Computed values

[r2SCAN+rVV10] clean AlAs (110), reaction Mg (adatom) + Al (top layer) → Mg (top layer) + Al (adatom) (incorporation of an adatom), 1.36 nm² surface cell (remark: not checked against measurements): incorporation energy (negative if favourable) = -0.28 eV
[HSE06-D3(BJ)//r2SCAN+rVV10] clean GaAs(110), reaction Zn (adatom) + Ga (top layer) → Zn (top layer) + Ga (adatom) (incorporation of an adatom), 1.35 nm² cell (remark: not checked against measurements): incorporation energy (negative if favourable) = -0.24 eV